Formula, Symmetry, Theory, Remark, Mean electron effective mass [m_e]
CdLuAsS, R3m, mBJ, -, 0.29
Hg1 Mg1 Se1 Te1, Cm, TASK, -, 0.18
Ag1 F4 Sb1, P4/mmm, r²SCAN, -, 0.50
Al1 Ga1 Te3, Cc, PBEsol, doubtful, 0.47
MgHg2BeZn2S6, Cm, r²SCAN, -, 0.21
Ag1 Ba2 F1 O2, R-3m, TASK, doubtful, 1.19
SiGe3N4, Pm, HSE06, -, 0.41
Ni1 O4 Pt1, C2/m, r2SCAN+D3(BJ), -, 1.11
Ag2 Si1 Te4 Zn1, I-42m, EV93, -, 0.10
Br6 In3 K2 Tl1, C2, PBEsol, doubtful, 0.52
Au1 F1 Ra1 S1, P4/nmm, PBEsol, -, 0.18
Mo1 N4 Zn3, I-42m, r²SCAN, doubtful, 0.66